Computed values

- IrF6/AlH3(N(CH3)3) thermal ALD process for Ir on Ir(111), doses: 10 Pa for 2 s then 100 Pa for 10 s, with 5 s purges: a mean-field microkinetic model on r2SCAN+rVV10//rev-vdW-DF2 (worse than guessing on published processes) (remark: this model missed its lab check; no growth of Ir, with solid C favoured; that may be false, as this functional puts deposition too far uphill) net growth per cycle (GPC) of Ir at 200 °C 0.00 atoms/nm²